Compound & Space group & Method & Result \\
\hline
Ag2CrTe4 & Imma & r2SCAN+rVV10 & elastic tensor component C$_{11}$ 77.1 GPa; elastic tensor component C$_{12}$ 45.5 GPa; elastic tensor component C$_{13}$ 43.2 GPa; elastic tensor component C$_{22}$ 82.2 GPa; elastic tensor component C$_{23}$ 53.1 GPa; elastic tensor component C$_{33}$ 64.5 GPa \\
AgVO(AsO4) & P21/c & r2SCAN+U & theoretical band-gap energy 1.5 eV \\
La$_2$Ni$_3$Sn$_5$ & Ibam, No. 72 & r2SCAN & mean atoms-in-molecules (AIM) charge on La 1.45 e; mean atoms-in-molecules (AIM) charge on Ni -0.57 e; mean atoms-in-molecules (AIM) charge on Sn -0.24 e \\
SrYB12 & Fm-3m, #225 & r2SCAN & mean imaginary dielectric constant ε₂ due to interband transitions at wavelengths of 800 to 2500 nm 8.9 \\